Simulation summary

Formula & Symmetry & Method & Remark & Convex hull distance ΔE$_{hull}$ [meV per atom] & Density ρ [g cm⁻³] \\
\hline
KSmSe2 & R-3m & r2SCAN+rVV10 & 4f levels left out & 0.0 & 4.87 \\